DFT (LDA) predicts that CaCu2O3 [Cmmm] has a volume of 11.3 Å^3/atom.